Computed values

## MoH2Cp2 adsorbed on Si-terminated tetragonal MoSi2(112)
r2SCAN+rVV10//rev-vdW-DF2 results
remark: the same calculation in rev-vdW-DF2 missed its lab check on binding energies; some starts fell apart, so it may be short-lived
Gibbs free energy change on adsorption (harmonic) at 200 °C and 10 Pa: -0.10 eV
Gibbs free energy change on adsorption (harmonic) at 300 °C and 10 Pa: 0.17 eV
Gibbs free energy change on adsorption (harmonic) at 400 °C and 10 Pa: 0.44 eV

## HCl adsorbed on Al/Ni-terminated NiAl(110)
r2SCAN+rVV10//rev-vdW-DF2 results
remark: the same calculation in rev-vdW-DF2 missed its lab check on binding energies
Gibbs free energy change on adsorption (harmonic) at 200 °C and 10 Pa: 0.70 eV
Gibbs free energy change on adsorption (harmonic) at 300 °C and 10 Pa: 0.89 eV
Gibbs free energy change on adsorption (harmonic) at 400 °C and 10 Pa: 1.07 eV

## Mo(110) with adsorbed MoO2Br
rev-vdW-DF2 results
remark: this method missed its lab check on binding energies; some starts fell apart, so it may be short-lived
Gibbs free energy change on adsorption (harmonic) at 200 °C and 10 Pa: -4.14 eV
Gibbs free energy change on adsorption (harmonic) at 300 °C and 10 Pa: -3.84 eV
Gibbs free energy change on adsorption (harmonic) at 400 °C and 10 Pa: -3.54 eV

## CH2CHCCH adsorbate on the aluminum-terminated (001) face of θ-CuAl2
RPBE//rev-vdW-DF2 results
remark: the same calculation in rev-vdW-DF2 missed its lab check on binding energies
Gibbs free energy change on adsorption (harmonic) at 200 °C and 10 Pa: -0.37 eV
Gibbs free energy change on adsorption (harmonic) at 300 °C and 10 Pa: -0.07 eV
Gibbs free energy change on adsorption (harmonic) at 400 °C and 10 Pa: 0.23 eV

## Co(acac)2 adsorbed on Si-terminated CoSi2(111), acac: acetylacetonate
rev-vdW-DF2 results
remark: this method missed its lab check on binding energies
Gibbs free energy change on adsorption (harmonic) at 200 °C and 10 Pa: -0.33 eV
Gibbs free energy change on adsorption (harmonic) at 300 °C and 10 Pa: 0.02 eV
Gibbs free energy change on adsorption (harmonic) at 400 °C and 10 Pa: 0.36 eV

## cyclic CH2CH2CH2CHCH adsorbed on Si-terminated NbSi2(10-12)
optB88-vdW//rev-vdW-DF2 results
remark: the same calculation in rev-vdW-DF2 missed its lab check on binding energies
Gibbs free energy change on adsorption (harmonic) at 200 °C and 10 Pa: 0.27 eV
Gibbs free energy change on adsorption (harmonic) at 300 °C and 10 Pa: 0.55 eV
Gibbs free energy change on adsorption (harmonic) at 400 °C and 10 Pa: 0.82 eV

## cyclo[CH(CH2CH3)CH2CH2CH2CH2] adsorbed on Rh(111)
optB88-vdW//rev-vdW-DF2 results
remark: the same calculation in rev-vdW-DF2 missed its lab check on binding energies
Gibbs free energy change on adsorption (harmonic) at 200 °C and 10 Pa: 0.20 eV
Gibbs free energy change on adsorption (harmonic) at 300 °C and 10 Pa: 0.46 eV
Gibbs free energy change on adsorption (harmonic) at 400 °C and 10 Pa: 0.72 eV

## AlH2(N(CH3)2) adsorbed on W(110)
optB88-vdW//rev-vdW-DF2 results
remark: the same calculation in rev-vdW-DF2 missed its lab check on binding energies
Gibbs free energy change on adsorption (harmonic) at 200 °C and 10 Pa: -1.88 eV
Gibbs free energy change on adsorption (harmonic) at 300 °C and 10 Pa: -1.59 eV
Gibbs free energy change on adsorption (harmonic) at 400 °C and 10 Pa: -1.30 eV

## ScI3 adsorbed on Al3Sc(111) exposing both Al and Sc atoms
rev-vdW-DF2 results
remark: this method missed its lab check on binding energies
Gibbs free energy change on adsorption (harmonic) at 200 °C and 10 Pa: -2.18 eV
Gibbs free energy change on adsorption (harmonic) at 300 °C and 10 Pa: -1.90 eV
Gibbs free energy change on adsorption (harmonic) at 400 °C and 10 Pa: -1.63 eV

## cod adsorbed on Ir(111), cod: 1,5-cyclooctadiene
r2SCAN+rVV10//rev-vdW-DF2 results
remark: the same calculation in rev-vdW-DF2 missed its lab check on binding energies
Gibbs free energy change on adsorption (harmonic) at 200 °C and 10 Pa: -1.10 eV
Gibbs free energy change on adsorption (harmonic) at 300 °C and 10 Pa: -0.80 eV
Gibbs free energy change on adsorption (harmonic) at 400 °C and 10 Pa: -0.49 eV

## CH2NH on the Si-terminated C49-TiSi2(021) surface (a < c < b)
rev-vdW-DF2 results
remark: this method missed its lab check on binding energies; the surface itself rearranges
Gibbs free energy change on adsorption (harmonic) at 200 °C and 10 Pa: -0.55 eV
Gibbs free energy change on adsorption (harmonic) at 300 °C and 10 Pa: -0.27 eV
Gibbs free energy change on adsorption (harmonic) at 400 °C and 10 Pa: 0.00 eV

## AlCpI2 adsorbed on Al-terminated Al3Ti(110)
rev-vdW-DF2 results
remark: this method missed its lab check on binding energies; some starts fell apart, so it may be short-lived
Gibbs free energy change on adsorption (harmonic) at 200 °C and 10 Pa: -1.04 eV
Gibbs free energy change on adsorption (harmonic) at 300 °C and 10 Pa: -0.76 eV
Gibbs free energy change on adsorption (harmonic) at 400 °C and 10 Pa: -0.48 eV

## C2H6 adsorbed on Al-terminated Al3Ta(110)
optB88-vdW//rev-vdW-DF2 results
remark: the same calculation in rev-vdW-DF2 missed its lab check on binding energies
Gibbs free energy change on adsorption (harmonic) at 200 °C and 10 Pa: 0.68 eV
Gibbs free energy change on adsorption (harmonic) at 300 °C and 10 Pa: 0.87 eV
Gibbs free energy change on adsorption (harmonic) at 400 °C and 10 Pa: 1.05 eV

## SiI3CH2CHCH2 adsorbed on Si-terminated MnP-type RhSi(011) (axes b < a < c)
r2SCAN+rVV10//rev-vdW-DF2 results
remark: the same calculation in rev-vdW-DF2 missed its lab check on binding energies
Gibbs free energy change on adsorption (harmonic) at 200 °C and 10 Pa: -0.05 eV
Gibbs free energy change on adsorption (harmonic) at 300 °C and 10 Pa: 0.28 eV
Gibbs free energy change on adsorption (harmonic) at 400 °C and 10 Pa: 0.60 eV

## SiCl2 on Ni-terminated δ-Ni2Si(100), indexed with b < a < c
rev-vdW-DF2 results
remark: this method missed its lab check on binding energies
Gibbs free energy change on adsorption (harmonic) at 200 °C and 10 Pa: -1.38 eV
Gibbs free energy change on adsorption (harmonic) at 300 °C and 10 Pa: -1.12 eV
Gibbs free energy change on adsorption (harmonic) at 400 °C and 10 Pa: -0.86 eV

## Cu(111) with adsorbed O3
rev-vdW-DF2 results
remark: this method missed its lab check on binding energies; some starts fell apart, so it may be short-lived
Gibbs free energy change on adsorption (harmonic) at 200 °C and 10 Pa: -1.18 eV
Gibbs free energy change on adsorption (harmonic) at 300 °C and 10 Pa: -0.93 eV
Gibbs free energy change on adsorption (harmonic) at 400 °C and 10 Pa: -0.68 eV

## Ni(111) with adsorbed Al(CH3)3
r2SCAN+rVV10//rev-vdW-DF2 results
remark: the same calculation in rev-vdW-DF2 missed its lab check on binding energies; some starts fell apart, so it may be short-lived
Gibbs free energy change on adsorption (harmonic) at 200 °C and 10 Pa: -0.38 eV
Gibbs free energy change on adsorption (harmonic) at 300 °C and 10 Pa: -0.11 eV
Gibbs free energy change on adsorption (harmonic) at 400 °C and 10 Pa: 0.16 eV

## AlH3(N(CH3)3)/RuAl(100) (Al-terminated)
optB88-vdW//rev-vdW-DF2 results
remark: the same calculation in rev-vdW-DF2 missed its lab check on binding energies
Gibbs free energy change on adsorption (harmonic) at 200 °C and 10 Pa: -0.65 eV
Gibbs free energy change on adsorption (harmonic) at 300 °C and 10 Pa: -0.37 eV
Gibbs free energy change on adsorption (harmonic) at 400 °C and 10 Pa: -0.08 eV

## Ru(0001) with adsorbed BH3
r2SCAN+rVV10//rev-vdW-DF2 results
remark: the same calculation in rev-vdW-DF2 missed its lab check on binding energies
Gibbs free energy change on adsorption (harmonic) at 200 °C and 10 Pa: -2.15 eV
Gibbs free energy change on adsorption (harmonic) at 300 °C and 10 Pa: -1.90 eV
Gibbs free energy change on adsorption (harmonic) at 400 °C and 10 Pa: -1.65 eV

## C2H2 adsorbed on IrAl(110) exposing both Al and Ir atoms
RPBE//rev-vdW-DF2 results
remark: the same calculation in rev-vdW-DF2 missed its lab check on binding energies
Gibbs free energy change on adsorption (harmonic) at 200 °C and 10 Pa: -0.79 eV
Gibbs free energy change on adsorption (harmonic) at 300 °C and 10 Pa: -0.53 eV
Gibbs free energy change on adsorption (harmonic) at 400 °C and 10 Pa: -0.27 eV

## RuF3 adsorbed on Ru/Si-terminated CsCl-type RuSi(110)
r2SCAN+rVV10//rev-vdW-DF2 results
remark: the same calculation in rev-vdW-DF2 missed its lab check on binding energies
Gibbs free energy change on adsorption (harmonic) at 200 °C and 10 Pa: -2.37 eV
Gibbs free energy change on adsorption (harmonic) at 300 °C and 10 Pa: -2.06 eV
Gibbs free energy change on adsorption (harmonic) at 400 °C and 10 Pa: -1.75 eV

## SiH3N(C(CH3)(NCH3))(CH3) adsorbed on Si-terminated IrSi(011) (axes b < a < c)
rev-vdW-DF2 results
remark: this method missed its lab check on binding energies; some starts fell apart, so it may be short-lived
Gibbs free energy change on adsorption (harmonic) at 200 °C and 10 Pa: -0.27 eV
Gibbs free energy change on adsorption (harmonic) at 300 °C and 10 Pa: 0.02 eV
Gibbs free energy change on adsorption (harmonic) at 400 °C and 10 Pa: 0.31 eV

## N2 adsorbed on Si-terminated TaSi2(10-12)
optB88-vdW//rev-vdW-DF2 results
remark: the same calculation in rev-vdW-DF2 missed its lab check on binding energies
Gibbs free energy change on adsorption (harmonic) at 200 °C and 10 Pa: 0.73 eV
Gibbs free energy change on adsorption (harmonic) at 300 °C and 10 Pa: 0.95 eV
Gibbs free energy change on adsorption (harmonic) at 400 °C and 10 Pa: 1.17 eV

## HI on the Si-terminated (110) surface of Mo5Si3
optB88-vdW//rev-vdW-DF2 results
remark: the same calculation in rev-vdW-DF2 missed its lab check on binding energies; some starts fell apart, so it may be short-lived
Gibbs free energy change on adsorption (harmonic) at 200 °C and 10 Pa: 0.63 eV
Gibbs free energy change on adsorption (harmonic) at 300 °C and 10 Pa: 0.86 eV
Gibbs free energy change on adsorption (harmonic) at 400 °C and 10 Pa: 1.09 eV

## SiH4 on the Si-terminated (110) surface of Mo3Si
RPBE//rev-vdW-DF2 results
remark: the same calculation in rev-vdW-DF2 missed its lab check on binding energies
Gibbs free energy change on adsorption (harmonic) at 200 °C and 10 Pa: 0.36 eV
Gibbs free energy change on adsorption (harmonic) at 300 °C and 10 Pa: 0.60 eV
Gibbs free energy change on adsorption (harmonic) at 400 °C and 10 Pa: 0.85 eV

## O2 adsorbed on Pt(111)
rev-vdW-DF2 results
remark: this method missed its lab check on binding energies
Gibbs free energy change on adsorption (harmonic) at 200 °C and 10 Pa: 0.37 eV
Gibbs free energy change on adsorption (harmonic) at 300 °C and 10 Pa: 0.62 eV
Gibbs free energy change on adsorption (harmonic) at 400 °C and 10 Pa: 0.87 eV

## SiI2 adsorbed on Ti5Si3(0001) exposing both Si and Ti atoms
RPBE//rev-vdW-DF2 results
remark: the same calculation in rev-vdW-DF2 missed its lab check on binding energies; the program warned about an electronic state; some starts fell apart, so it may be short-lived
Gibbs free energy change on adsorption (harmonic) at 200 °C and 10 Pa: -1.42 eV
Gibbs free energy change on adsorption (harmonic) at 300 °C and 10 Pa: -1.14 eV
Gibbs free energy change on adsorption (harmonic) at 400 °C and 10 Pa: -0.87 eV

## Co(0001) with adsorbed SiH4
r2SCAN+rVV10//rev-vdW-DF2 results
remark: the same calculation in rev-vdW-DF2 missed its lab check on binding energies; some starts fell apart, so it may be short-lived
Gibbs free energy change on adsorption (harmonic) at 200 °C and 10 Pa: -1.04 eV
Gibbs free energy change on adsorption (harmonic) at 300 °C and 10 Pa: -0.83 eV
Gibbs free energy change on adsorption (harmonic) at 400 °C and 10 Pa: -0.62 eV

## CH3CH2CH2CH3 adsorbed on N/Ti-terminated TiN(100)
optB88-vdW//rev-vdW-DF2 results
remark: the same calculation in rev-vdW-DF2 missed its lab check on binding energies
Gibbs free energy change on adsorption (harmonic) at 200 °C and 10 Pa: 0.58 eV
Gibbs free energy change on adsorption (harmonic) at 300 °C and 10 Pa: 0.80 eV
Gibbs free energy change on adsorption (harmonic) at 400 °C and 10 Pa: 1.03 eV

## HI adsorbed on Mo/N-terminated β-Mo2N(001)
RPBE//rev-vdW-DF2 results
remark: the same calculation in rev-vdW-DF2 missed its lab check on binding energies
Gibbs free energy change on adsorption (harmonic) at 200 °C and 10 Pa: 0.90 eV
Gibbs free energy change on adsorption (harmonic) at 300 °C and 10 Pa: 1.12 eV
Gibbs free energy change on adsorption (harmonic) at 400 °C and 10 Pa: 1.33 eV

## H2O* on Si-terminated PtSi(011) (setting with b < a < c)
r2SCAN+rVV10//rev-vdW-DF2 results
remark: the same calculation in rev-vdW-DF2 missed its lab check on binding energies
Gibbs free energy change on adsorption (harmonic) at 200 °C and 10 Pa: 0.40 eV
Gibbs free energy change on adsorption (harmonic) at 300 °C and 10 Pa: 0.62 eV
Gibbs free energy change on adsorption (harmonic) at 400 °C and 10 Pa: 0.83 eV

## Ta(CH3)3Cl2 on N-terminated ε-TaN(10-11)
RPBE//rev-vdW-DF2 results
remark: the same calculation in rev-vdW-DF2 missed its lab check on binding energies; some starts fell apart, so it may be short-lived
Gibbs free energy change on adsorption (harmonic) at 200 °C and 10 Pa: 0.08 eV
Gibbs free energy change on adsorption (harmonic) at 300 °C and 10 Pa: 0.41 eV
Gibbs free energy change on adsorption (harmonic) at 400 °C and 10 Pa: 0.74 eV